formula & symmetry & case & functional & remark & result \\
\hline
Sc$_3$AlN$_4$(010) surface & P2$_1$/m & 7.7 Å film & DFT (PBEsol) & - & surface energy σ 2.9 J/m2 \\
Ga$_6$PN$_5$ & Cm & - & DFT (PBEsol) & - & V/N 13 A^3/atom \\
Ta$_4$NbC$_5$ & R$\bar{3}$m & - & PET-OMAD-S (machine-learned potential) & - & elastic stiffness coefficient c$_{44}$ 201.7 GPa; Poisson's ratio (Voigt–Reuss–Hill average) 0.283 \\
magnesium oxide & - & thin (0001)-oriented layer, about 11 Å thick & DFT-LDA & - & electron affinity 2.3 eV \\
GaAl$_2$As$_2$P & P3m1 & neutral phosphorus-on-gallium antisite defect, 24-atom cell & DFT (PBEsol) & - & theoretical energy of the lowest unoccupied state relative to the highest occupied state 0.000 eV \\
sodium iron arsenide & P4/nmm & tungsten-on-sodium substitution, 1 in 8 & TPSS & doubtful: it includes the strain energy of another functional's geometry & substitution energy 2.1 eV \\
AlGa$_5$Se$_3$S$_3$ & - & neutral selenium-on-gallium antisite defect (next to 1 Al, 2 S and 1 Se) in a sheet, 36-atom cell & DFT (PBEsol) & - & total magnetization of the cell 0.998 μ_B; largest local magnetic moment (spin contribution) 0.109 μ_B \\
zinc-blende aluminum phosphide & - & - & SCAN & - & V/N 20 A^3/atom \\